binary-encounter-Bethe (BEB) theory on G0W0 levels//ωB97X-D3(BJ) gives gaseous BMe2(CH2tBu) (name: dimethyl(neopentyl)borane) (remark: not checked against measurements) a peak position of the electron-impact ionization cross section of 72 eV.

binary-encounter-Bethe (BEB) theory on G0W0 levels//ωB97X-D3(BJ) gives gaseous SiH2MeCl (name: chloro(methyl)silane) (remark: not checked against measurements) a peak position of the electron-impact ionization cross section of 67 eV.

binary-encounter-Bethe (BEB) theory on G0W0 levels//ωB97X-D3(BJ) predicts that gaseous In(vinyl)3 (name: trivinylindium) (remark: not checked against measurements) has a peak position of the electron-impact ionization cross section of 72 eV.

binary-encounter-Bethe (BEB) theory on G0W0 levels//ωB97X-D3(BJ) predicts that gaseous BH3(NH3) (name: amminetrihydridoboron) (remark: not checked against measurements) has a peak position of the electron-impact ionization cross section of 68 eV.